Calculated properties

CoFe2 in P-6m2, (11-20) slab, 3.6-Å-thick slab
functional: HSEsol
remark: doubtful: the cells may differ in a second way, such as a distortion that only some of them made, so their differences needn't come from the stated change
density of electronic states g(E) within roughly 0.2 eV on either side of the Fermi level: 0.324 states/eV per atom
spin polarisation near the Fermi level: -20.26 %

Ag2Al2Ba in I4/mmm, (100) slab, 4.4-Å-thick slab
functional: mBEEF
density of electronic states g(E) within roughly 0.2 eV on either side of the Fermi level: 0.607 states/eV per atom

Ta3Mo in Fm-3m
functional: LDA
density of electronic states g(E) within roughly 0.4 eV on either side of the Fermi level: 1.109 states/eV per atom

BiCa2LaO6 in R-3, S-for-O substitution, doped with 16.7% sulfur
functional: HSE06
cell length c: 14.66 angstrom
avg. dopant–NN distance (4 neighbors): 2.822 angstrom
volumetric strain based on volume per atom: 6.763 %